{"formula": "the reaction Rh(CH2CHCHCH2)* + O* → Rh* + CH2CHCHCH2O* on Rh(111)", "xc": "rev-vdW-DF2", "remark": "this method missed its lab check; the saddle is only one stage's, and another may be higher; DFT didn't follow the whole path", "activation barrier from the separately adsorbed reactants [eV]": 1.53}
{"formula": "wurtzite GaN co-doped with Zn (16.7% of cation sites) and Si (16.7% of cation sites)", "case": "stress-free, one quasi-random Ga32Zn8Si8N48 cell, single domain", "xc": "r²SCAN+rVV10", "remark": "not checked against measurements", "piezoelectric constant e33 [C/m²]": 0.74, "piezoelectric constant e31 [C/m²]": -0.42, "piezoelectric constant e15 [C/m²]": -0.30, "piezoelectric constant e31,f of a clamped film [C/m²]": -0.61}